First-principles data

According to LAK, Si_Al in the Mo(110)/a-Al2O3/Mo(110) stack with 6.2 excess O per nm² (2.9 Å from the electrode's outer plane at interface 1, at a site bonded to 5 O, 8.9×10¹³ per cm²) (remark: one site in one model; includes another atom's leaving its site) has a Bader electrons gained by the electrode from the defect of 0.39 and a net Bader charge of the Si atom of 3.36 e.

At the DFT (r2SCAN) level, an O vacancy in a stack of amorphous Al2O3 between TaN(001) electrodes with 4.8 more O per nm² (3.7 Å from the electrode's outer plane at interface 2, in the amorphous Al2O3, at a site bonded to 3 Al, 8.0×10¹³ per cm²) (remark: one site in one model) shows a Bader electrons gained by the electrode from the defect of 0.98 and a shortest Al···Al distance across the vacancy site of 4.26 Å.

According to hybrid DFT (HSE06), interstitial H in a stack of monoclinic ZrO2(010) between TiN(001) electrodes with 5.5 more O per nm² (4.5 Å from the electrode's outer plane at interface 1, in the monoclinic ZrO2, 9.2×10¹³ per cm²) (remark: one site in one model) has a Bader electrons gained by the electrode from the defect of 0.39, a shortest bond length of the H atom, to O of 0.980 Å and a net Bader charge of the H atom of 0.63 e.

According to DFT (PBEsol), interstitial H in a stack of orthorhombic Hf0.5Zr0.5O2 between TiN(111) electrodes (1.8 Å from the electrode's outer plane at interface 1, 6.3×10¹³ per cm²) (remark: one site in one model) has a Bader electrons gained by the electrode from the defect of 0.14 and a net Bader charge of the H atom of -0.63 e.

At the hybrid DFT (HSE06) level, interstitially incorporated oxygen in a W(001)/Hf0.5Zr0.5O2 (orthorhombic)/W(001) trilayer (1.6 Å from the electrode's outer plane at interface 2, 7.5×10¹³ per cm²) (remark: one site in one model) shows a Bader electrons gained by the electrode from the defect of -0.96 and a net Bader charge of the O atom of -1.35 e.

At the DFT (r2SCAN) level, substitutional Si on the Hf site in the TiN(001)/m-HfO2(010)/TiN(001) MIM stack, O-rich by 3.7 per nm² (3.6 Å from the electrode's outer plane at interface 1, in the monoclinic HfO2, at a site bonded to 6 O, 9.4×10¹³ per cm²) (remark: one site in one model) shows a Bader electrons gained by the electrode from the defect of 0.09, a shortest bond length of the Si atom, to O of 1.61 Å and a net Bader charge of the Si atom of 3.31 e.

At the LAK level, Si_Al in an amorphous-Al2O3 stack between TiN(001) electrodes carrying 5.2×10¹⁴ additional O per cm² (2.2 Å from the electrode's outer plane at interface 1, at a site bonded to 1 N + 5 O, 8.6×10¹³ per cm²) (remark: one site in one model) shows a Bader electrons gained by the electrode from the defect of 0.36 and a net Bader charge of the Si atom of 3.31 e.

According to LAK, interstitial H in a stack of monoclinic HfO2(010) between Mo(110) electrodes with 5.6 more O per nm² (4.1 Å from the electrode's outer plane at interface 1, in the monoclinic HfO2, 9.4×10¹³ per cm²) (remark: one site in one model; the defect moves or rebonds away from this site) has a Bader electrons gained by the electrode from the defect of -0.40 and a net Bader charge of the H atom of -0.65 e.

According to hybrid DFT (HSE06), Si substituting for Hf in a stack of amorphous HfO2 sandwiched between TaN(001) electrodes (2.4 Å from the electrode's outer plane at interface 1, at a site bonded to 1 N + 6 O, 8.0×10¹³ per cm²) (remark: one site in one model) has a Bader electrons gained by the electrode from the defect of 1.35 and a net Bader charge of the Si atom of 3.25 e.

At the LAK level, interstitial-type H defect in an electrode/dielectric/electrode stack of W(110) and amorphous Al2O3 (1.1 Å from the electrode's outer plane at interface 1, 8.8×10¹³ per cm²) (remark: one site in one model; unstable Bader basins) shows a Bader electrons gained by the electrode from the defect of -0.40 and a net Bader charge of the H atom of -0.53 e.

At the hybrid DFT (HSE06) level, N interstitial in a W(110)/monoclinic HfO2(010)/W(110) stack (1.3 Å from the electrode's outer plane at interface 1, 9.4×10¹³ per cm²) (remark: one site in one model) shows a Bader electrons gained by the electrode from the defect of -1.30 and a net Bader charge of the N atom of -1.61 e.

At the LAK level, interstitial O in a stack of amorphous HfO2 between Pt(111) electrodes (1.9 Å from the electrode's outer plane at interface 2, 9.9×10¹³ per cm²) (remark: one site in one model; run without spin) shows a Bader electrons gained by the electrode from the defect of -0.86 and a net Bader charge of the O atom of -1.18 e.

At the LAK level, F substituting for O in a stack of amorphous SiO2 sandwiched between TaN(001) electrodes, with 4.0 nm⁻² of excess O (2.5 Å from the electrode's outer plane at interface 1, at a site bonded to 1 Si + 1 Ta, 8.0×10¹³ per cm²) (remark: one site in one model) shows a Bader electrons gained by the electrode from the defect of 0.53 and a net Bader charge of the F atom of -0.89 e.

At the hybrid DFT (HSE06) level, an O vacancy in a stack of amorphous HfO2 and amorphous SiO2 between TiN(001) electrodes with 1.7 more O per nm² (2.0 Å from the electrode's outer plane at interface 2 (with the amorphous SiO2), at a site bonded to 1 Si + 1 Ti, 8.6×10¹³ per cm²) (remark: one site in one model) shows a Bader electrons gained by the electrode from the defect of 0.23.